DFT results

Sr₂Zn₄GaAl₃ (P4̄m2, No. 115) by r2SCAN → states at the Fermi level 0.37 per eV per atom
La₂Ni₃AgGa₄ (P4̄m2, No. 115) by r2SCAN → states at the Fermi level 0.73 per eV per atom
Ta5N6 (P63/mcm) by r2SCAN → states at the Fermi level 0.35 per eV per atom
SrIn₂SnBi₂ (Pmc2₁, No. 26) by r²SCAN+rVV10 → states at the Fermi level 0.28 per eV per atom
Hf₂Cr₃Si (R3̄m, No. 166) by r2SCAN → states at the Fermi level 0.83 per eV per atom
ScRhZn (P6̄2m, No. 189) by r2SCAN → states at the Fermi level 0.67 per eV per atom
Sr₃Ag₂As₄ (C2/m, No. 12) by r²SCAN+rVV10 → states at the Fermi level 0.11 per eV per atom
SrCuGa (P6̄2m, No. 189) by r2SCAN → states at the Fermi level 0.50 per eV per atom
La₁₁Cu₄Al₉ (Cmmm, No. 65) by r2SCAN → states at the Fermi level 0.60 per eV per atom
UAs (R3̄m, No. 166) by r2SCAN → states at the Fermi level 0.57 per eV per atom
CaCuZn₃ (Cmcm, No. 63) by r2SCAN → states at the Fermi level 0.45 per eV per atom
Y5Ru2Te2 (Cmcm) by r²SCAN+rVV10 → states at the Fermi level 0.35 per eV per atom
PdAu₂Ge₄ (P2/m, No. 10) by r2SCAN → states at the Fermi level 0.35 per eV per atom
Pd2ScO4 (I41/a) by r2SCAN → states at the Fermi level 0.15 per eV per atom
ScMgRh2 (Fm-3m) by r2SCAN → states at the Fermi level 0.41 per eV per atom
Ca2Zn2Sn3 (Cmcm) by r2SCAN → states at the Fermi level 0.26 per eV per atom
V₂Ni₁₃ (P1̄, No. 2) by r2SCAN → states at the Fermi level 0.99 per eV per atom
Sc₂Ru₆BC (Fm3̄m, No. 225) by r2SCAN → states at the Fermi level 0.90 per eV per atom
MnGeO (P1, No. 1) by r2SCAN → states at the Fermi level 0.19 per eV per atom
Y6MgIn5 (Cmmm) by r2SCAN → states at the Fermi level 0.47 per eV per atom
SrAg₂Sn₂ (C2/m, No. 12) by r2SCAN → states at the Fermi level 0.32 per eV per atom
CaSc₂Se₃ (Immm, No. 71) by r2SCAN → states at the Fermi level 0.48 per eV per atom
Ti₃Sn (I4/mmm, No. 139) by r2SCAN → states at the Fermi level 0.64 per eV per atom
CaAgZn₅ (Pnma, No. 62) by r2SCAN → states at the Fermi level 0.22 per eV per atom